Q: What does r²SCAN give for orthorhombic Cu2Ag3 (Immm, no. 71)?
A: The heat of formation is 0.11 eV atom⁻¹.

Q: What does HSE06 give for rhombohedral GeCdZn5Se7 (R3m, no. 160) (remark: doubtful: it includes the strain energy of another functional's geometry)?
A: The heat of formation is -0.70 eV atom⁻¹.

Q: What does PBEsol give for monoclinic Cs4AuHCl2 (P2/m, no. 10)?
A: The heat of formation is -1.07 eV atom⁻¹.

Q: What does WC give for RbNaLiP (R3m) (remark: doubtful: it includes the strain energy of another functional's geometry)?
A: The heat of formation is -0.42 eV atom⁻¹.

Q: What does LAK give for hexagonal LiSnP (P63mc, no. 186) (remark: doubtful: it includes the strain energy of another functional's geometry)?
A: The heat of formation is 0.04 eV atom⁻¹.

Task: estimate the RPA@r2SCAN result for Zr4TeSe3 (I4mm).
Answer: heat of formation -1.24 eV atom⁻¹

Q: What does MACE-MPA-0 (machine-learned potential) give for ZnCdAs2O7 (Cc)?
A: The heat of formation is -1.42 eV atom⁻¹.

Q: What does HSE06 give for orthorhombic Sc4BiAs2Te (Cmmm, no. 65)?
A: The heat of formation is -1.27 eV atom⁻¹.